The O<sub>i</sub>-Sn<sub>In</sub> complex in c-diindium trioxide (charge 0, spin 1/2, on the In site with 6 O at a mean 2.19 Å, about C1 symmetry, nucleus: In with 6 O at 2.13 to 2.31 Å, 3.17 Å from the atom with the most spin) was studied in r²SCAN on HSE06 geometries (remark: this charge is never the stable one), where its quadrupole coupling eQVzz/h of ¹¹⁵In equals 193 MHz and its net spin on the atom (in its Voronoi cell) equals -0.003 electrons.
The Zn<sub>Ga</sub>-Hf<sub>In</sub> complex in monoclinic InGaZnO<sub>4</sub> (indium gallium zinc oxide) (space group P2/m, no. 10) (Ga and Zn ordered in rows, charge +1, spin 1/2, on the In site with 6 O at a mean 2.19 Å, about Cs symmetry, nucleus: In with 6 O at 2.15 to 2.25 Å, 3.14 Å from the atom with the most spin) was studied in DD-PBE0 on HSE06 geometries, where its quadrupole coupling eQVzz/h of ¹¹⁵In equals 188 MHz and its net spin on the atom (in its Voronoi cell) equals -0.002 electrons.